DFT results

bare rutile GeO2(110), etch step SOCl2(g) → Cl (on 1 Ge) + SOCl (on 1 Ge and 1 O) (SOCl2 breaking its S-Cl bond), 1.07 nm² cell by r²SCAN+rVV10 (remark: sensitive to the slab's thickness; so low a frequency is only rough) => lower limit on the imaginary-mode frequency ν<sub>i</sub> at the saddle point 71 cm^-1